DFT results

Calculations on the nickel–molybdenum neutral-atom pair in isolation (lowest electronic state found, head-on collision, vs. center-of-mass energy) with scalar-relativistic LDA (remark: not checked against measurements) yield a distance of closest approach at 1000 eV of 0.601 Å and a distance of closest approach at 3000 eV of 0.4235 Å.
Calculations on the etch step (*Ge)3GeH + H2O(g) + NH3(g) → (*Ge)3Ge(OH) + H2(g) + NH3(g) (H2O replacing H, with NH3 as the proton's relay) on Ge(111) surface with each topmost Ge atom bonded to one H atom (1.25 nm² supercell) with RPBE//r²SCAN+rVV10 (remark: r2SCAN+rVV10 missed its lab check on barriers) yield an energy barrier from the adsorbed reactants to the transition state of 1.48 eV, a transition-state energy minus the sum of the isolated reactant energies of 1.47 eV and a reverse activation energy relative to the adsorbed products of 1.37 eV.
With LAK on r²SCAN geometries, we obtain for a Ga atom (bonded to 4 O; 3.73 Å from the defect) at an O vacancy (charge +2; the missing O was bonded to 1 Ga and 2 Zn; nearest metals Ga at 2.0 Å, Ga at 3.0 Å, Zn at 3.0 Å, Zn at 3.0 Å and Ga at 3.1 Å) in InGaZnO4 (amorphous, quench rate = 270 K/ps) (remark: such values missed their lab check; a learned potential made the glass; includes a lasting rearrangement of the glass) a ⁷¹Ga QCC (C_Q) of -9.7 MHz.
With transition-state theory on r²SCAN+rVV10 (no better than guessing on published processes), we obtain for the initial uptake of (1-ethyl-1,4-cyclohexadiene)(ethylbenzene)ruthenium with no inhibitor on bare Mo(110) surface relative to amorphous SiO2 with 4.1 OH nm⁻² (precursor partial pressure 10 Pa) (remark: this method missed its lab check on sticking probabilities; first steps on ideal surfaces, not a film's selectivity; one patch of a glass that a learned potential made; the limits are for a further step that takes 1 s or no time; the reference surface relaxed to a lower form; the slab has a lower form; this approach missed its lab check on selectivity; uptake on Mo(110) may be too high; uptake on SiO2 is rough) a lower bound on the uptake rate on Mo(110) relative to that on SiO2 at 150 °C, as log10 of 0.0, a lower bound on the uptake rate on Mo(110) relative to that on SiO2 at 250 °C, as log10 of 0.2, a lower bound on the uptake rate on Mo(110) relative to that on SiO2 at 350 °C, as log10 of 0.9, an orders of magnitude by which uptake on Mo(110) is faster than on SiO2 at 150 °C, upper limit of 4.4, an orders of magnitude by which uptake on Mo(110) is faster than on SiO2 at 250 °C, upper limit of 7.4 and an orders of magnitude by which uptake on Mo(110) is faster than on SiO2 at 350 °C, upper limit of 8.5.